DFT results

## amorphous InGaZnO4 (cooled at 270 K/ps), Ga atom (bonded to 4 O; 2.89 Å from the defect) at an O vacancy holding one H (charge +1; as H on metal; the missing O was bonded to 2 In, 1 Ga and 1 Zn; nearest metals In at 2.0 Å, Zn at 2.2 Å, In at 2.8 Å, Ga at 3.3 Å and Ga at 3.5 Å)
HSE06 on r²SCAN geometries results
remark: such values missed their lab check; a learned potential made the glass; includes a lasting rearrangement of the glass
quadrupole interaction constant C_Q of the ⁷¹Ga nucleus: 10.4 MHz